DFT results

| formula | space group | theory | remark | result |
|---|---|---|---|---|
| FeSi-type RuSi | P213 | r²SCAN | signs depend on the cell's orientation | piezoelectric coefficient d14 -8.5 pC/N |
| hexagonal Ba₃Fe₂TeO₉ | P6₃mc, no. 186 | r2SCAN+U and HSE06 | signs depend on the cell's orientation | piezoelectric coefficient d15 -10.3 pC/N; piezoelectric coefficient d31 -0.9 pC/N; piezoelectric coefficient d33 -1.4 pC/N |